First-principles data

Calculations on the second intermediate in the aqueous cleavage of the Si-N bond of Si(OSiH3)(NH2)2-NHSiH3 (a cluster model of silicon oxynitride) by HF2⁻ with NH4⁺ (3 further explicit waters, etchant at 1 mol/L, its parts already together, associative path; at this point: adduct) with ωB97M-V/SMD//B3LYP-D4 yield a Si-N Wiberg bond order (bond to the leaving group) of 0.82, an intrinsic atomic orbital charge on the central Si of 1.83 e, an intrinsic atomic orbital charge on the leaving N of -1.17 e and a Si-F Wiberg bond order (new bond) of 0.48.
With RPBE, we obtain for a gallium dangling bond back-bonded to three nitrogen atoms near the interface of SiO2 on polar GaN faces (0.7 Å into the GaN from interface 1, the Ga face, (0001), of GaN against SiO2, total charge 0, reaction: Ga• + H2 → Ga-H + H) (remark: one path at one site in one model; not checked against measurements) a reaction energy from separated reactants to separated products of 1.58 eV.
Calculations on a Hf atom (bonded to 10 C and 2 Cl) of intact adsorbed HfCp2Cl2 on bare, unpassivated (100) TiN (adsorbed at an areal density of 0.86/nm²) with RPBE ΔSCF on r²SCAN+rVV10 geometries (remark: not checked against measurements; a charge-transfer final state, so the main line may lie higher; less sure for a transition metal in a compound) yield a core-level Hf 4f7/2 binding-energy shift (relative to Hf bonded to 2 Cl and 10 C in gaseous HfCp2Cl2, after adding the adsorbate-free surface's work function) of -3.64 eV.
Calculations on the reaction Si-H* + PO(OMe)3 → Si-PO(OMe)2* + MeOH (ligand exchange on a hydrogen-ended surface) on Si(100)-(2×1), with one H on each dimer atom (1.18 nm² cell) with HSE06-D3(BJ)//r²SCAN+rVV10 with a ωB97M-V cluster correction (remark: not checked against measurements) yield an activation barrier (from the adsorbed state) of 3.04 eV, a transition-state energy (relative to the separated reactants) of 2.46 eV, a reverse barrier (from the adsorbed products) of 2.41 eV and an overall barrier (largest rise from any state to a later one, desorption included) of 3.04 eV.
Calculations on a surface Zn atom (bonded to 3 O, and to N of the adsorbate; 1.2 Å below the adsorbate-free surface's top heavy atom; one of 2 alike) beside the adsorbed product of the step O-H* + Sn(tBu)(NMe2)3 → O-Sn(tBu)(NMe2)2* + HNMe2 on hydroxyl-covered wurtzite-type ZnO(0001) bearing 5.6 bridge-bonded OH groups per square nanometer (adsorbed at an areal density of 0.92/nm²) with HSE06 ΔSCF on r²SCAN+rVV10 geometries (remark: its lab check passed, but had no case like this; the slab has an unscreened polarization field; the slab's own field lowers the top's lines by roughly 0.2 eV against the substrate's; its calibration, in a metal, may not carry over; the product may have lower forms) yield a core-level Zn 2p3/2 binding energy (from the vacuum level of the adsorbate-free surface, calibrated to one measured line) of 1024.16 eV.
With HSE, we obtain for a pair made of a vacant oxygen site and a carbon substitutional on oxygen (Va_O–C_O) in hafnium oxide [Pca2_1] (charge +3, spin 1/2, on the O site with 3 Hf at a mean 2.10 Å and the O site with 4 Hf at a mean 2.18 Å, about C1 symmetry, nucleus: Hf with 7 O at 2.03 to 2.26 Å, 4.72 Å from the atom with the most spin) (remark: the electron may be partly the host's own; the isotropic part lacks core polarization) an isotropic ¹⁷⁷Hf hyperfine coupling a of 13.5 MHz and an axial ¹⁷⁷Hf hyperfine coupling b (A∥ = a + 2b) of 0.76 MHz.
Calculations on wurtzite GaN co-doped with Ca (8.33% of cation sites) and Si (8.33% of cation sites) ((0001) film, +2% biaxial strain, Ga40Ca4Si4N48 SQS cell, homogeneous polarization switching via the h-BN-like structure) with HSE06 on r²SCAN+rVV10 geometries yield a theoretical band gap (at the transition state) of 2.73 eV.
With DD-r²SCAN, we obtain for a pair made of a chlorine substitutional on carbon and a boron substitutional on carbon (Cl_C–B_C) in 4H-silicon carbide (minimum-energy configuration at every charge state) (remark: not checked against measurements) a lowest principal value of the elastic dipole (positive if it expands the crystal) (charge +1, Fermi level at the valence band top) of 20.6 eV, a middle principal value of the elastic dipole (positive if it expands the crystal) (charge +1, Fermi level at the valence band top) of 24.2 eV and a highest principal value of the elastic dipole (positive if it expands the crystal) (charge +1, Fermi level at the valence band top) of 25.0 eV.
Calculations on an ordered monolayer of the thiol C11H24OS (R-SH → RS* + ½ H2, R = 11-hydroxyundecyl) on bare Au(111) (3.92 molecules per nm², 2 per cell) with BEEF-vdW on rev-vdW-DF2 geometries (remark: not checked against measurements; without the metal adatoms that real thiolates bind; without the herringbone reconstruction) yield a reaction energy per molecule (from the uncoated surface and the gas, negative if favourable) of -0.77 eV.
With r²SCAN, we obtain for an O atom (neighbours In at 2.11 Å (which has 6 O), In at 2.11 Å (6 O), In at 2.18 Å (6 O), In at 2.50 Å (5 O); 2.36 Å from the defect) at interstitial H (charge -1; as H on metal; nearest metals In at 1.8 Å, In at 2.3 Å, Ga at 2.4 Å, Ga at 2.6 Å and Ga at 2.9 Å) in non-crystalline In-Ga oxide of metal composition In:Ga = 3:1 (remark: not checked against measurements; a learned potential made the glass; it may ionize in a larger cell; usually not the lowest form at this charge; without the cell's charged background, about 0.2 eV higher per unit of positive charge; with the core hole its sign may differ) an initial-state O 1s binding-energy shift (relative to its element's mean in the defect-free film) of -0.76 eV and an initial-state O 1s binding-energy shift (relative to the same atom without the defect) of -0.44 eV.
With r²SCAN with HSE06 band edges, we obtain for a rhodium substitutional on hafnium (Rh_Hf) in HZO [P2_1] (ordered compound, μi set to the pure elements) (remark: not checked against measurements) a formation energy with Fermi level in mid gap of 9.34 eV and a most stable charge with Fermi level in mid gap of -1 e.
With r²SCAN+rVV10, we obtain for the band of the Al-C stretch of CH3 bonded to Al (one mode per cell) at the reacting site after the step AlMe3 → AlMe2* + Me* on clean Mo(110) surface (supercell cross-section 1.1 nm²) (remark: such values missed their lab check in r2SCAN+rVV10; the product may have lower forms) a harmonic wavenumber of 640 cm-1 and a harmonic wavenumber with D in place of H of 598 cm-1.
Calculations on wurtzite AlN co-doped with Mg (8.33% of cation sites) and Ti (8.33% of cation sites) ((0001) film, +1% biaxial strain, Al40Mg4Ti4N48 SQS cell, homogeneous polarization switching via the h-BN-like structure) with LDA (remark: not checked against measurements) yield a switching barrier of 213.2 meV per formula unit, an energy of the reversed state relative to the start, with the dopants left in place of 5.3 meV per formula unit and a spontaneous polarization (half the charge switched along c) of 123.9 μC/cm².
With HISS, we obtain for a vacant O site with Cl introduced at the defect near the boundary between Al2O3 and (001)-oriented Si (0.2 Å into amorphous Al2O3 from interface 1, the upper Si(001) face against Al2O3) (remark: one site in one model; the same calculation in HSE06 missed its lab check) a transition level above valence band of Si (+1/-1) of 1.41 eV.
With r²SCAN, we obtain for an O atom (bonded to 2 In and 2 Zn; 3.24 Å from the defect) at an O vacancy (charge +2; the missing O was bonded to 1 In and 3 Zn; nearest metals Zn at 2.0 Å, Zn at 2.2 Å, Zn at 2.5 Å, In at 2.6 Å and In at 3.3 Å) in amorphous In-Zn oxide (In:Zn = 1:5) (remark: such values missed their lab check; a learned potential made the glass) a quadrupole coupling C_Q of ¹⁷O of -2.19 MHz and a field-gradient asymmetry η of 0.58.
With r²SCAN+rVV10 with HSE06 band edges, we obtain for an indium substitutional on gallium (In_Ga) in GaAlSb2 [P-4m2] (alloy with an ordered atomic arrangement) an only stable charge of 0.00 e.
Calculations on Rh impurity in niobium disilicide [P6_222] (element-rich limits at μi = μi(pure element) or where a vacancy formation energy reaches zero, other compounds neglected) with PBEsol on r²SCAN geometries (remark: the same calculation in r2SCAN missed its lab check) yield an equilibrium activation energy of diffusion by Si vacancies, from its most stable site (Nb-rich) of 2.30 eV and an equilibrium activation energy of diffusion by Si vacancies, from its most stable site (Si-rich) of 5.64 eV.
With r²SCAN, we obtain for an O atom (bonded to 3 Ga; 3.34 Å from the defect) at interstitial H (charge -1; as a hydroxyl; nearest metals Ga at 2.3 Å, Ga at 2.3 Å, Ga at 2.4 Å, Ga at 2.5 Å and Ga at 2.9 Å) in amorphous Ga2O3 (a-Ga2O3) (remark: such values missed their lab check; a learned potential made the glass; metals trap two of the electrons; includes a lasting rearrangement of the glass) a quadrupole coupling C_Q of ¹⁷O of 4.26 MHz and a field-gradient asymmetry η of 0.76.
Calculations on bond scission in adsorbed SiBr3I yielding SiBr3* + I* on the Si/Ti-terminated (131) plane of the C54 polymorph of TiSi2 (Miller indices for a < b < c) with harmonic transition-state theory on rev-vdW-DF2 (remark: this method missed its lab check on barriers; an adsorbate has partly split; it probably has a faster way to split; no saddle, as the path falls straight to the products) yield a log10 of the forward rate constant in s⁻¹ (200 °C) of 13.0, a log10 of the forward rate constant in s⁻¹ (300 °C) of 13.0 and a log10 of the forward rate constant in s⁻¹ (400 °C) of 12.9.
Calculations on an O atom (bonded to 1 Ga and 2 Zn; to 1 Ga and 3 Zn without the defect; 2.23 Å from the defect) at an O vacancy (charge +2; the missing O was bonded to 2 Ga and 2 Zn; nearest metals Ga at 1.9 Å, Zn at 2.4 Å, Ga at 2.4 Å, Zn at 2.5 Å and Zn at 3.6 Å) in amorphous In-Ga-Zn-O (In:Ga:Zn = 2:1:3) with r²SCAN (remark: such values missed their lab check; a learned potential made the glass; includes a lasting rearrangement of the glass) yield a quadrupole coupling C_Q of ¹⁷O of 5.25 MHz and a field-gradient asymmetry η of 0.77.
Calculations on an N atom (bonded to 2 H and N, and to Si of the surface) of intact adsorbed N2H4 on (101)-oriented α-cristobalite SiO2 with 4.9 × 10¹⁴ surface F atoms/cm² (adsorbed at an areal density of 0.61/nm²) with r²SCAN ΔSCF on r²SCAN+rVV10 geometries (remark: its lab check passed, but had no case like this) yield a core-level N 1s binding energy (from the vacuum level of the adsorbate-free surface, calibrated to one measured line) of 408.01 eV.
With harmonic transition-state theory on RPBE//rev-vdW-DF2, we obtain for the reaction H2O* → OH* + H* on Al-terminated D023-ZrAl3(110) a log10 of the forward rate constant in s⁻¹ (200 °C) of 9.2, a log10 of the forward rate constant in s⁻¹ (300 °C) of 9.7, a log10 of the forward rate constant in s⁻¹ (400 °C) of 10.1, a log10 of the backward rate constant in s⁻¹ (300 °C, per site at unit coverages) of -0.8 and a log10 of the reaction probability per collision from the gas (300 °C) of -3.2.
Calculations on an O atom (bonded to 3 In and 1 Ga; 3.14 Å from the defect) at interstitial H (charge -1; as H on metal; nearest metals In at 1.8 Å, Ga at 2.3 Å, In at 2.9 Å, In at 2.9 Å and In at 3.7 Å) in amorphous In-Ga-Zn-O (In:Ga:Zn = 10:1:1) with HSE06 on r²SCAN geometries (remark: such values missed their lab check; a learned potential made the glass; usually not the lowest form at this charge) yield a quadrupole coupling C_Q of ¹⁷O of 3.02 MHz.
Calculations on the gas-phase ligand exchange Cu(P(CH3)3)Cp + AlCl3 → Cu(P(CH3)3)Cl + AlCpCl2 with collision-limit rate theory on PBE0-D3(BJ)//ωB97X-D3(BJ) (remark: not checked against measurements; no saddle was found, and the real rate may be far lower; the pair may be trapped as a complex) yield a log10 of an upper bound on the rate constant in cm³ molecule⁻¹ s⁻¹ (100 °C, high-pressure limit) of -9.6, a log10 of an upper bound on the rate constant in cm³ molecule⁻¹ s⁻¹ (200 °C, high-pressure limit) of -9.6, a log10 of an upper bound on the rate constant in cm³ molecule⁻¹ s⁻¹ (300 °C, high-pressure limit) of -9.6 and a log10 of an upper bound on the rate constant in cm³ molecule⁻¹ s⁻¹ (400 °C, high-pressure limit) of -9.5.